DFT results

compound & space group & case & method & result & experiment \\
\hline
CdSe3Zn2 & P6_3mc & - & DFT-PBEsol & theoretical band gap 0.9 eV & - \\
NaCl-type strontium selenide & - & - & GW (G0W0 from PBE) & theoretical smallest direct gap 4.171 eV & smallest direct gap = 4.47 eV (NaCl type, single crystal, 2 K, direct gap at X point) \\
LiMgPt4 & P-6 & +3.6% biaxial strain in the (0001) plane & DFT-PBE & density of states within about 0.2 eV of the Fermi level 0.545 states/eV per atom; energy relative to the unstrained cell 34.75 meV/atom; mean in-plane stress, positive in tension 9.045 GPa & - \\
F3LiV & R-3 & -4.5% biaxial strain in the (0001) plane, other dimensions held & revTPSS & largest spin moment on one atom 2.162 μB & - \\